* F/AlN(0001) at θ = 0.75 F per surface Al, surface Al atom (bonded to 3 N, and to Br of the adsorbate; 1.8 Å below the adsorbate-free surface's top heavy atom) beside intact adsorbed HBr, θ = 1.00 nm⁻²: HSE06 ΔSCF on r2SCAN+rVV10 geometries (remark: its lab check passed, but had no case like this; the slab has an unscreened polarization field; the slab's own field lowers the top's lines by roughly 0.55 eV against the substrate's; at best metastable, as a reacted form is lower; a bond of the surface opens) core-level Al 2p3/2 binding-energy shift (relative to the substrate's own line) 0.30 eV
* hydroxylated (1-102)-oriented α-Al2O3 slab with 4.1 singly coordinated and 4.1 bridging OH groups per nm², surface Al atom (bonded to 5 O, and to S of the adsorbate; 1.6 Å below the adsorbate-free surface's top heavy atom) beside intact adsorbed EtSH, θ = 0.82 nm⁻²: r2SCAN ΔSCF on r2SCAN+rVV10 geometries (remark: its lab check passed, but had no case like this; at best metastable, as a reacted form is lower) core-level Al 2p3/2 binding-energy shift (relative to the substrate's own line) 0.09 eV, initial-state part of the Al 2p3/2 shift (relative to the substrate's own line) 0.15 eV, final-state (screening) part of the Al 2p3/2 shift (relative to the substrate's own line) -0.06 eV